Computed values

crystal & system & functional & remark & Fermi-referenced Si 2p3/2 XPS binding energy calibrated to a single measured peak [eV] & Si 2p3/2 chemical shift referenced to the substrate's own Si 2p3/2 line [eV] \\
\hline
Si-terminated bare CoSi$_{2}$(111) surface (outermost trilayer Si-Co-Si) & surface Si atom (bonded to 3 Co and 3 Si, and to C of the adsorbate; level with the adsorbate-free surface's top heavy atom) beside reacted ZnEt2 (split into C2H5Zn (on Co and Si) and C2H5 (on Si)), adsorbed at an areal density of 0.91/nm² & PBEsol ΔSCF on r²SCAN+rVV10 geometries & its lab check passed, but had no case like this; other products may be lower & 99.14 & -0.43 \\